monoclinic Zr₂I₃Br₃ in #6 / LDA (remark: doubtful: it includes the strain energy of another functional's geometry) / formation energy: -1.55 eV/atom